DFT results

compound & functional & shortest interfacial C–Co bond, adsorbate C to surface Co [angstrom] & shortest interfacial H–Co bond, adsorbate H to surface Co [angstrom] & shortest interfacial O–Co bond, adsorbate O to surface Co [angstrom] & d$_{max}$(C-C) within the adsorbate [angstrom] & longest carbon-hydrogen bond length in the adsorbate [angstrom] & intra-adsorbate C–O bond length [angstrom] \\
\hline
CHCHCHCHCHO* on Co(0001) & rev-vdW-DF2 & 1.94 & 1.84 & 1.94 & 1.45 & 1.16 & 1.31 \\